Within r2SCAN, N on As's site next to S on As's site in zinc-blende GaAs in F-43m (charge +1) is found to have a Q_Ga (Bader, single atom at r = 4.3 Å from the defect centre) of 0.75 e, an average partial charge from Bader analysis of 2 arsenic atoms 4.4 Å away from the defect center of -0.67 e and a Q_As (Bader, single atom at r = 5.2 Å from the defect centre) of -0.67 e.